{"compound": "tetragonal AgCuZnSiTe4", "space_group": "I-4", "method": "r²SCAN", "formation energy [eV per atom]": -0.2}
{"compound": "orthorhombic Pr2Ni3Ge5", "space_group": "Ibam", "method": "PBEsol", "density [g/cm³]": 8.08, "energy above competing phases [meV/atom]": -3, "states at Fermi level [per eV per atom]": 0.31}